Calculated properties

bare Cu(111) vs. methylated amorphous SiO$_{2}$ standing in for SiOCH, σ(Si-CH$_{3}$) = 2.8 nm⁻², σ(OH) = 1.4 nm⁻², initial uptake of RuO4 after the inhibitor butylphosphonic acid (100 Pa; a layer with a one-molecule gap in each cell wherever it stays, which leaves SiOCH with none), precursor at 10 Pa by transition-state theory on optB88-vdW//r²SCAN+rVV10 (no better than guessing on published processes) (remark: r2SCAN+rVV10 missed its lab check on sticking probabilities; first steps on ideal surfaces, not a film's selectivity; one patch of a glass that a learned potential made; the slab may have a lower form; this approach missed its lab check on selectivity; uptake on Cu(111) is rough; uptake on SiOCH may be too low) → base-10 logarithm of the uptake rate on Cu(111) relative to SiOCH at 150 °C 7.3, base-10 logarithm of the uptake rate on Cu(111) relative to SiOCH at 250 °C 5.8